amorphous oxide of In and Zn in the atomic ratio 5:1, O atom (bonded to 4 In; 2.78 Å from the defect) at an O vacancy holding two H (charge 0; as two H on metals; the missing O was bonded to 2 In and 1 Zn; nearest metals Zn at 2.0 Å, In at 2.2 Å, In at 2.5 Å, Zn at 2.7 Å and In at 3.5 Å) by r2SCAN (remark: such values missed their lab check; a learned potential made the glass; includes a lasting rearrangement of the glass) -> quadrupole coupling C_Q of ¹⁷O 2.15 MHz, field-gradient asymmetry η 0.38
amorphous InGaZnO_x (In/Ga/Zn molar ratio 1/1/2), O atom (bonded to 2 Ga and 1 Zn; 2.70 Å from the defect) at an O vacancy holding one H (charge -1; as H on metal; the missing O was bonded to 2 Ga and 1 Zn; nearest metals Ga at 1.5 Å, Ga at 1.7 Å, Zn at 2.1 Å, Zn at 3.2 Å and Zn at 3.4 Å) by r2SCAN (remark: such values missed their lab check; a learned potential made the glass; metals trap two of the electrons, and in HSE06 such forms are almost never as stable as charge +1) -> quadrupole coupling C_Q of ¹⁷O 5.16 MHz, field-gradient asymmetry η 0.27
amorphous oxide of In and Zn in the atomic ratio 1:5, O atom (bonded to 2 In and 2 Zn at 1.96 to 2.23 Å), defect-free, quenched sample 5 by LAK on r2SCAN geometries (remark: such values missed their lab check; a learned potential made the glass) -> quadrupole coupling C_Q of ¹⁷O 3.93 MHz
amorphous oxide of Ga and Zn in the atomic ratio 5:1, O atom (bonded to 3 Ga and 1 Zn at 1.85 to 2.04 Å), defect-free, quenched sample 4 by r2SCAN with semicore states (remark: such values missed their lab check; a learned potential made the glass; the sign means little, as η is near 1) -> quadrupole coupling C_Q of ¹⁷O -2.99 MHz
amorphous oxide of In and Zn in the atomic ratio 1:1, O atom (bonded to 3 In and 1 Zn; 3.36 Å from the defect) at an O vacancy (charge 0; the missing O was bonded to 3 In; nearest metals In at 2.0 Å, In at 2.3 Å, In at 2.6 Å, Zn at 3.2 Å and Zn at 3.3 Å) by HSE06 on r2SCAN geometries (remark: such values missed their lab check; a learned potential made the glass; it may ionize in a larger cell) -> quadrupole coupling C_Q of ¹⁷O 1.65 MHz
non-crystalline InGaZnO₄, O atom (bonded to 2 Ga and 1 Zn; to 1 In, 2 Ga and 1 Zn without the defect; 3.20 Å from the defect) at interstitial H (charge +1; as a hydroxyl; nearest metals Ga at 2.6 Å, In at 2.7 Å, In at 2.7 Å, Ga at 3.0 Å and Zn at 3.4 Å) by r2SCAN (remark: such values missed their lab check; a learned potential made the glass; includes a lasting rearrangement of the glass) -> quadrupole coupling C_Q of ¹⁷O 3.51 MHz, field-gradient asymmetry η 0.59
amorphous In-Ga-Zn oxide (In:Ga:Zn = 5:1:3), O atom (bonded to 3 In and 1 Zn; 3.72 Å from the defect) at interstitial H (charge +1; as a hydroxyl; nearest metals Ga at 2.5 Å, In at 2.6 Å, In at 2.6 Å, In at 2.9 Å and In at 3.1 Å) by r2SCAN (remark: such values missed their lab check; a learned potential made the glass) -> quadrupole coupling C_Q of ¹⁷O 1.74 MHz, field-gradient asymmetry η 0.88
amorphous In-Ga oxide (In:Ga = 1:5), O atom (bonded to 3 Ga at 1.83 to 1.87 Å), defect-free, quenched sample 8 by LAK on r2SCAN geometries (remark: such values missed their lab check; a learned potential made the glass) -> quadrupole coupling C_Q of ¹⁷O 5.21 MHz
amorphous InGaZnO_x (In/Ga/Zn molar ratio 3/2/1), O atom (bonded to 3 In and 1 Zn; 2.97 Å from the defect) at an O vacancy (charge 0; the missing O was bonded to 2 In, 1 Ga and 1 Zn; nearest metals Ga at 1.5 Å, In at 2.1 Å, In at 2.6 Å, Zn at 2.9 Å and Zn at 3.0 Å) by LAK on r2SCAN geometries (remark: such values missed their lab check; a learned potential made the glass) -> quadrupole coupling C_Q of ¹⁷O -3.46 MHz
non-crystalline In₂O₃, O atom (bonded to 4 In at 2.11 to 2.27 Å), defect-free, quenched sample 7 by r2SCAN with semicore states (remark: such values missed their lab check; a learned potential made the glass; the sign means little, as η is near 1) -> quadrupole coupling C_Q of ¹⁷O 2.43 MHz
amorphous oxide of Ga and Zn in the atomic ratio 1:2, O atom (bonded to 5 Zn; to 4 Zn without the defect; 3.20 Å from the defect) at interstitial H (charge +1; as a hydroxyl; nearest metals Zn at 2.4 Å, Zn at 2.5 Å, Ga at 2.6 Å, Zn at 2.7 Å and Ga at 3.4 Å) by r2SCAN (remark: such values missed their lab check; a learned potential made the glass; includes a lasting rearrangement of the glass) -> quadrupole coupling C_Q of ¹⁷O 1.72 MHz, field-gradient asymmetry η 0.06
amorphous oxide of In and Ga in the atomic ratio 2:1, O atom (bonded to 2 In and 1 Ga; 2.95 Å from the defect) at an O vacancy (charge 0; the missing O was bonded to 2 In and 2 Ga; nearest metals In at 1.7 Å, Ga at 1.7 Å, In at 2.1 Å, Ga at 2.9 Å and Ga at 3.6 Å) by HSE06 on r2SCAN geometries (remark: such values missed their lab check; a learned potential made the glass; includes a lasting rearrangement of the glass) -> quadrupole coupling C_Q of ¹⁷O 5.39 MHz